Computed values

formula; case; functional; specific surface energy [J/m²]
C14 CaMg2(10-10) surface; t_film = 10.8 Å; DFT (r2SCAN); 0.70